Calculated properties

Within LDA, a neutral nickel antisite on the phosphorus site in Ni2 O5 P1 [Fddd, orthorhombic] (32-atom supercell, referenced to the pure elements) (remark: doubtful: it includes the strain energy of another functional's geometry) is found to have a defect formation energy of 5.61 eV.

Within r2SCAN+SOC, Lu substituting for La in CaLaPdCu [F-43m] (1 in 8) is found to have an electronic density of states near the Fermi level (within about 0.4 eV) of 0.614 states/eV per atom.